Q: What does rev-vdW-DF2//r2SCAN+rVV10 give for the reaction O-[C6H15Si]* + MoCl5 → O-MoCl4* + [C6H15Si]Cl at a full inhibitor layer of butyl(dimethylamino)dimethylsilane (bound by SiMe2(nBu)(NMe2) + H* → SiC6H15* + C2H7N; 2.7 per nm²) on amorphous Al₂O₃ film surface with an areal OH density of 7.2/nm² (surface cell area 1.11 nm²) (remark: not checked against measurements; an unconfirmed saddle; one patch of a glass that a learned potential made; the slab has a lower form)?
A: The transition-state energy referenced to the reactants at infinite separation is 1.22 eV and the barrier height measured from the adsorbed state is 1.79 eV.

Task: estimate the HSE06 on r2SCAN+rVV10 geometries result for O-deficient orthorhombic Pca2_1 HfO₂ with uncompensated vacancies on 4.69% of the O sites (free of stress, Hf₃₂O₆₁ per cell, coherent 180° polarization switching through the tetragonal (t) phase).
Answer: calculated band gap E_g (at the transition state) 1.96 eV

Q: What does r2SCAN give for an O atom (bonded to 2 In, 1 Ga and 1 Zn; 3.96 Å from the defect) at interstitial H (charge -1; as H on metal; nearest metals Zn at 1.6 Å, In at 1.9 Å, Ga at 2.8 Å, In at 2.9 Å and In at 2.9 Å) in amorphous 1:2:1 indium-gallium-zinc oxide (remark: such values missed their lab check; a learned potential made the glass; usually not the lowest form at this charge)?
A: The ¹⁷O C_Q is 2.85 MHz and the EFG asymmetry parameter η is 0.11.

Task: estimate the TASK result for a stack of HfO2 on In-terminated InAs(001) (interface 1, the upper cation-terminated (001) face of InAs against HfO2) (remark: one small model of the interface; the same calculation in HSE06 missed its lab check).
Answer: valence band offset, E_VBM(InAs) − E_VBM(a-HfO₂) 2.01 eV and electron barrier height from the InAs CBM to the amorphous HfO₂ CBM 2.73 eV

Q: What does PBE0-D3(BJ) on r2SCAN+rVV10 geometries give for the reaction P-O + NH3 → P-NH2 + H-O of one molecule with one P-O bond in borophosphosilicate glass with three B and two P to 14 Si (modelled as Si28B6P4O75) (at one 1.56 Å bond picked for a low transition state, with the attacked P bonded to 4 O, and the leaving O to 1 B and 1 P at an angle of 110° to the bond) (remark: the same calculation in r2SCAN+rVV10 missed its lab check on reaction energies; the glass is a bond-switching model; other bonds change too; includes a lasting rearrangement of the glass)?
A: The reaction energy ΔE referenced to the isolated molecule and the bare glass, negative if favorable is -0.19 eV.

Q: What does PBEsol on HSE06 geometries give for a defect pair of a C atom occupying a N lattice site and an Al atom occupying a Si lattice site in beta-trisilicon tetranitride (charge +1, spin 1/2, on the N site with 3 Si at a mean 1.73 Å, about C1 symmetry, nucleus: Si with 4 N at 1.70 to 1.90 Å, 2.72 Å from the atom with the most spin) (remark: the isotropic part lacks core polarization)?
A: The Si-29 contact hyperfine constant is -14.9 MHz and the A_dip(²⁹Si) (A∥ = A_iso + 2A_dip) is -1.92 MHz.

Q: What does rev-vdW-DF2//r2SCAN+rVV10 give for GaCl₃ on freestanding 1L-MoS₂ (non-dissociative adsorption, θ = 0.72 nm⁻²) (remark: not checked against measurements; counts from the monomer, though the vapour can be largely dimers)?
A: The adsorption energy, defined as E(adsorbate/surface) − E(surface) − E(free adsorbate) is -0.60 eV.

Task: estimate the r2SCAN result for a Zn atom (bonded to 4 O; 3.72 Å from the defect) at an O vacancy holding one H (charge -1; as H on metal; the missing O was bonded to 2 Ga and 2 Zn; nearest metals Ga at 1.1 Å, Ga at 1.7 Å, Zn at 2.5 Å, Ga at 3.2 Å and Zn at 3.4 Å) in amorphous Ga-Zn mixed oxide with a molar Ga-to-Zn ratio of 2:1 (remark: such values missed their lab check; a learned potential made the glass; metals trap two of the electrons, and in HSE06 such forms are almost never as stable as charge +1; includes a lasting rearrangement of the glass).
Answer: ⁶⁷Zn NQCC (C_Q) -24.1 MHz and EFG asymmetry parameter η 0.63

Task: estimate the r2SCAN-D4//ωB97X-D3(BJ) result for the gas-phase ligand exchange AlCl3 + SiH2I2 → AlCl2I + SiH2ClI (remark: not checked against measurements).
Answer: molar reaction enthalpy Δ_rH at T = 298 K -0.5 kJ/mol

Q: What does ωB97M-V//r2SCAN+rVV10 give for the reaction Mg* + 2 HCl(g) + TMEDA(g) → Mg vacancy holding 2 H + MgCl2(TMEDA)(g) (TMEDA = tetramethylethylenediamine) at a top Mg atom (originally bonded to 5 O) on MgO (100) surface, no adsorbates (1.41 nm² supercell) (remark: not checked against measurements)?
A: The overall reaction energy, normalised to the number of atoms removed is -1.32 eV.

Q: What does transition-state theory with Eckart tunneling on PW6B95-D3(BJ)//ωB97X-D3(BJ) give for the gas-phase reaction HfCpCl3 + SiH(NH2)3 → HfHCl3 + Si(NH2)3(cyclo[CHCHCHCHCH]) (second reactant: a molecular model of a hydride on nitride; surface modeled: silicon nitride) (remark: not checked against measurements; another of the model's groups binds in the highest saddle, which may lie too low)?
A: The log10 of the high-pressure-limit rate constant (cm³ molecule⁻¹ s⁻¹) at 100 °C is -37.1, the log10 of the high-pressure-limit rate constant (cm³ molecule⁻¹ s⁻¹) at 200 °C is -31.4, the log10 of the high-pressure-limit rate constant (cm³ molecule⁻¹ s⁻¹) at 300 °C is -28.7 and the log10 of the high-pressure-limit rate constant (cm³ molecule⁻¹ s⁻¹) at 400 °C is -26.9.

Task: estimate the PBE0-D3(BJ)//ωB97X-D3(BJ) result for the gas-phase dissociative ionization e⁻ + TiF4(SMe2) → TiF3(SMe2) + F⁺ + 2 e⁻ (remark: not checked against measurements).
Answer: thermochemical reaction threshold ΔE(0 K) 22.73 eV